DFT results

Ba₂GeTe₂Se₂ (space group No. 11) / a photodiode's simulation (drift-diffusion, with HSE06's gap and AMSET on r2SCAN's bands) / photodiode cut-off frequency: 0.86 GHz / bandwidth-efficiency product: 0.86 GHz / saturation photocurrent density: 44.6 A/cm² / QE (λ = 355 nm): 100 %
LaCu2Ge2 (space group I4/mmm), (103) surface / r²SCAN / E_surf: 1.01 J m-2
Ni₉Fe₂Sb (space group No. 164) / r²SCAN / ΔHf: -0.09 eV/atom
SnGeSe2 (space group Pm) / r2SCAN+rVV10 / mean free path above which phonons carry half of the heat at 300 K (Boltzmann transport, r²SCAN): 5.3 nm / four-phonon scattering fraction for heat-carrying modes at 300 K from the Boltzmann transport equation with r2SCAN: 9.4 %
InNaK₂As₂ (space group No. 72) / r2SCAN+rVV10 / shear modulus of elasticity: 15 GPa / Young's modulus: 37 GPa
LaIn3N4 (space group Cm) / Boltzmann equation in r2SCAN / r2SCAN BTE coherent share of κ_lat at 300 K: 0.00 % / r2SCAN Boltzmann-transport lattice thermal conductivity anisotropy (highest/lowest direction) at 300 K: 1.66 / lattice thermal conductivity along the least conductive direction at 300 K (r2SCAN): 14.2 W/(m·K) / r2SCAN Boltzmann-equation mean phonon linewidth relative to frequency at 300 K: 0.60 % / r2SCAN BTE lattice thermal conductivity at 300 K, averaged over x, y and z: 19.04 W/(m·K)
FeY₃O₆ (space group No. 36) / r2SCAN+U / mean atomic volume: 13.3 Å³/atom
RhNb₂Zr₂ (space group No. 139) / r²SCAN / root mean square Fermi velocity: 3.94 10⁵ m/s / ωp (E ∥ a): 5.19 eV / Drude plasma frequency for E ∥ b: 5.19 eV / ħω_p,c: 3.02 eV
PdNdKO₃ (space group No. 12) / r²SCAN / κL along the highest-κ direction at 300 K (r2SCAN, BTE): 5.75 W/(m·K)
Y₆Ca₂BaO₁₂ (space group No. 174) / PBE0, of the electrons alone, at long wavelengths / optical birefringence: 0.028 / refractive index (RI): 1.926
Ga4BiAs3 (space group P-43m) / r2SCAN+rVV10, with independent particles / film k at 193 nm: 2.51 / film n at 193 nm: 1.18 / thickness giving an optical density (OD) of 3 at a wavelength of 193 nm: 44 nm
GaIn₃N₄ (space group No. 8) / r²SCAN / magnetic moment per atom: 0.00 Bohr magnetons per atom